{"formula": "yttrium aluminum nitride YAl3N4", "sg": "Cm", "case": "Sc on the Y site, an ordered alloy, with the pure elements as reservoirs", "xc": "rev-vdW-DF2 with HSE06 band edges", "remark": "not checked against measurements", "formation energy with Fermi level in mid gap [eV]": -1.36, "most stable charge with Fermi level in mid gap [e]": 0.00}